## WPt in P4/mmm
GGA-PBE results
volume: 15.6 Å³/atom

## B20 MnSi in P213, (001) surface, 6.7 Å film
GGA-PBEsol results
density of states within about 0.2 eV of the Fermi level: 0.600 states/eV per atom
spin polarisation near the Fermi level: -37.82 %
largest spin moment on one atom: 2.539 μB